LaPtGe3 (space group P2/m), (110) surface, 12.0 Å film by DFT (r2SCAN) -> nearest-neighbor distance averaged over all atoms 2.580 angstrom, z_max − z_min of the slab's atomic positions 10.90 angstrom, minimum interatomic distance 2.408 angstrom
YPd2Si (space group Pnma, orthorhombic), (100) slab, thickness t = 10.9 Å by MACE-MPA-0 (machine-learned potential) -> specific surface energy 1.48 J/m2
Ir3Si (space group I4/mcm), Zn substituting for Si, 1 in 8 by SevenNet-0 (machine-learned potential) -> ΔE_sub 1.68 eV
Sn5Te6 (space group C2/m, monoclinic), Sb_{Sn} defect (site 1 of 3), 1 in every 15 substituted by EV93 -> N(E) within ~0.4 eV of EF 0.469 states/eV per atom